Calculated properties

| Formula | Space group | Functional | Formation energy from the elements [eV per atom] | lab value |
|---|---|---|---|---|
| RuIrSiP | Pmn2₁, no. 31 | DFT (r2SCAN) | -0.6 | - |
| RbMo₂O₄ | P2₁/m, no. 11 | DFT (r2SCAN) | -2.1 | - |
| molybdic anhydride | I23, no. 197 | SCAN | -2.1 | MoO3 (molybdite, Pnma): formation enthalpy = -745.2 kJ/mol (298 K) |
| pyrochlore neodymium zirconium oxide | - | DFT (r2SCAN) | -3.7 | formation enthalpy = -4122 kJ/mol, or -3.8835 eV/atom (298 K) |